Calculated properties

At the r²SCAN level, V4ZnGeC2 (space group P-6m2) shows a calculated electronic band gap of 0.00 eV.
At the r2SCAN+rVV10 level, CsNaSn2I6 (space group R3) shows an occupation n_5p per Cs atom of 6.0, an occupied Cs 5p band centre relative to the VBM of -8.64 eV, an occupation n_5s per Sn atom of 1.9, an occupied Sn 5s band centre relative to the VBM of -6.13 eV, an occupation n_5p per Sn atom of 1.7 and an occupation n_5p per I atom of 5.4.
According to r²SCAN, GaAuNi3La (space group P2/m, #10) has an absorptive part of the interband relative permittivity at 0.5 eV of 84, an absorptive part of the interband relative permittivity at 0.75 eV of 52, an absorptive part of the interband relative permittivity at 1 eV of 41, an absorptive part of the interband relative permittivity at 1.25 eV of 31, an absorptive part of the interband relative permittivity at 1.5 eV of 25 and an absorptive part of the interband relative permittivity at 2 eV of 19.
At the r2SCAN+rVV10 level, NaBiIn2Cl6 (space group P21/c) shows a magnitude of the Bi quadrupole coupling constant of 36.0 MHz, a highest nuclear quadrupole resonance frequency of bismuth of 5.75 MHz, an indium electric field gradient (Vzz) of -0.98 ×10²¹ V/m², an electric field gradient asymmetry η at the indium nucleus of 0.68, a magnitude of the In quadrupole coupling constant of 18.3 MHz and a highest nuclear quadrupole resonance frequency of indium of 2.93 MHz.